Simulation summary

A nanosheet of indium(II) telluride (InTe) was studied in PBE, where its electron affinity (EA) equals 3.72 eV.
Within PBE, a sheet of Hf2ZrS6 (+0.75% biaxial strain in its plane) is found to have an electron affinity (EA) of 5.14 eV.
Within PBE, a nanosheet of tungsten(IV) oxide (WO2) is found to have an electron affinity (EA) of 4.97 eV.
A nanosheet of ordered Sb2S1.5Se0.5Te (+4% uniaxial strain along the shortest lattice vector) was studied in SCAN (remark: doubtful), where its electron affinity (EA) equals 4.83 eV.
Within PBE, a nanosheet of ordered WSe1.5S0.5 (remark: doubtful) is found to have an electron affinity (EA) of 3.78 eV.
A nanosheet of ordered W0.5Mo0.5O3 was studied in PBE (remark: doubtful), where its electron affinity (EA) equals 7.49 eV.
A sheet of HfSSe was studied in HSE03, where its electron affinity (EA) equals 4.89 eV.
A nanosheet of Al2 B1 N3 (+2% in-plane biaxial strain) was studied in PBE, where its electron affinity (EA) equals 2.26 eV.
Within PBE0@PBE, a nanosheet of bismuth(III) telluride (Bi2Te3) (-1% in-plane biaxial strain) is found to have an electron affinity (EA) of 3.75 eV.
Within HSE06@PBE, a nanosheet of ordered Cd0.5Hg0.5Br2 (uniaxial ΔL/L0 = +1.6% along the in-plane direction orthogonal to a shortest lattice vector) is found to have an electron affinity (EA) of 4.63 eV.
A nanosheet of Ga6 S3 Se2 Te1 (+1.6% uniaxial strain along the shortest lattice vector) was studied in PBEsol (remark: doubtful), where its electron affinity (EA) equals 4.28 eV.
Within LDA, a nanosheet of tin(IV) sulfide (SnS2) is found to have an electron affinity (EA) of 5.41 eV.